Calculated properties

1. zinc-blende CdO: r2SCAN+rVV10 modulus of rigidity 13 GPa, E 38 GPa
2. GdYBi22Cu8O48 [P1]: r2SCAN+U modulus of rigidity 32 GPa, E 81 GPa
3. In₇GaP₈ [#216]: r2SCAN+rVV10 modulus of rigidity 36 GPa, E 92 GPa
4. Zr₄Sb₃ [#220]: r2SCAN+rVV10 modulus of rigidity 61 GPa, E 156 GPa